Simulation summary

ZrSiO4 (I41/amd), Al on Si's site next to F on O's site, charge -1, spin 1/2, about Cs symmetry, nucleus: Zr with 7 O at 2.16 to 2.34 Å and 1 F at 2.25 Å, with the most spin | r2SCAN on HSE06 geometries (remark: hardly checked against measurements for such a metal; much of the isotropic part may be the PAW potential's error; the isotropic part is numerically unsure by about 3 MHz; the orbital term is left out, and may be large; the isotropic part lacks core polarization; in a test radical the isotropic part was over 25% off the all-electron value) | ⁹¹Zr isotropic hyperfine coupling constant 170 MHz
ordered Hf<sub>0.5</sub>Zr<sub>0.5</sub>O<sub>2</sub> (Pc), Al–F defect pair (Al<sub>Zr</sub>–F<sub>O</sub>), polar orthorhombic phase, Hf and Zr in alternate (001) planes, charge -1, spin 1/2, on the O site with 1 Hf and 2 Zr at a mean 2.11 Å, about C1 symmetry, nucleus: Zr with 7 O at 2.06 to 2.29 Å, 3.49 Å from the atom with the most spin | DD-PBE0 on HSE06 geometries (remark: hardly checked against measurements for such a metal; much of the isotropic part may be the PAW potential's error; the isotropic part is numerically unsure by about 3 MHz; the orbital term is left out, and may be large; the isotropic part lacks core polarization) | ⁹¹Zr isotropic hyperfine coupling constant 12.7 MHz
monoclinic zirconia (P2<sub>1</sub>/c), W-on-Zr substitution (W<sub>Zr</sub>), charge -1, spin 3/2, about C1 symmetry, nucleus: Zr with 7 O at 2.05 to 2.27 Å, 3.18 Å from the atom with the most spin | r2SCAN on HSE06 geometries (remark: hardly checked against measurements for such a metal; the isotropic part is numerically unsure by about 3 MHz; the isotropic part lacks core polarization; in a test radical the isotropic part was over 25% off the all-electron value) | ⁹¹Zr isotropic hyperfine coupling constant -2.89 MHz
polar orthorhombic hafnium oxide (Pca2<sub>1</sub>), Sc–Zr defect pair (Sc<sub>Hf</sub>–Zr<sub>Hf</sub>), charge 0, spin 1/2, about C1 symmetry, nucleus: Zr with 7 O at 2.02 to 2.29 Å, part of the defect, 3.73 Å from the atom with the most spin | PBEsol on HSE06 geometries (remark: the isotropic part is numerically unsure by about 3 MHz; the electron may be partly the host's own; the isotropic part lacks core polarization) | ⁹¹Zr isotropic hyperfine coupling constant 1.58 MHz